Task: estimate the PBEsol+D3 result for Tl2Ga3P3S3 (space group #6).
Answer: heat of formation -0.3 eV/atom

Task: estimate the r²SCAN+D3(BJ)-ATM result for NaIF6 (space group #148).
Answer: heat of formation -2.0 eV/atom

Q: What does DFT (LDA) give for IrCu2Al (space group #10)?
A: The heat of formation is -0.3 eV/atom.

Q: What does DFT-r2SCAN give for NiRh3Zr8 (space group #89)?
A: The heat of formation is -0.5 eV/atom.

Q: What does DFT-HSE06 give for Rh2PtCoAl4 (space group #166)?
A: The heat of formation is -1.1 eV/atom.

Task: estimate the DFT-PBEsol result for NaSbO2 (space group #15) (remark: doubtful: it relaxed to a cell whose proportions differ from the given one's by over 8%).
Answer: heat of formation -1.5 eV/atom

Q: What does SevenNet-0 (machine-learned potential) give for Ni4NbV3 (space group #139)?
A: The heat of formation is -0.1 eV/atom.

Q: What does DFT (LDA) give for NaSr2AgCl6 (space group R3) (remark: doubtful: it includes the strain energy of another functional's geometry)?
A: The heat of formation is -2.1 eV/atom.